DFT results

cubic Y2O3 [Ia-3], F on O's site next to F on O's site, charge +1, spin 1/2, about C1 symmetry, nucleus: Y with 5 O at 2.21 to 2.35 Å and 1 F at 2.49 Å, 4.07 Å from the atom with the most spin, mean of 2 alike
functional: r2SCAN on HSE06 geometries
remark: hardly checked against measurements for such a metal; this charge is never the stable one; the orbital term is left out, and may be large; the isotropic part lacks core polarization
isotropic ⁸⁹Y hyperfine coupling a: -29.3 MHz
axial ⁸⁹Y hyperfine coupling b (A∥ = a + 2b): -3.54 MHz